First-principles data

Si(100)-(2×1) with the dangling bond of each dimer atom saturated by H, band of the antisymmetric C-H stretch of CH2 bonded to C and Si (mixed with the antisymmetric C-H stretch of CH2 bonded to two C; one mode per cell) at the reacting site after the step Si-H* + Si(nPr)Cl3 → Si-Si(nPr)Cl2* + HCl, cell covering 1.2 square nanometres by DFT (PBEsol) (remark: the product may have lower forms) → vibrational frequency in the harmonic approximation 2983 cm⁻¹
gaseous Zr(O)H2⁺, doublet, rearranged, cation of: dihydridooxozirconium by ωB97X-D3(BJ) → harmonic frequency 1 of 6 (lowest to highest) 385 cm⁻¹, harmonic frequency 2 of 6 (lowest to highest) 452 cm⁻¹, harmonic frequency 3 of 6 (lowest to highest) 487 cm⁻¹, harmonic frequency 4 of 6 (lowest to highest) 837 cm⁻¹, harmonic frequency 5 of 6 (lowest to highest) 1812 cm⁻¹, harmonic frequency 6 of 6 (lowest to highest) 3870 cm⁻¹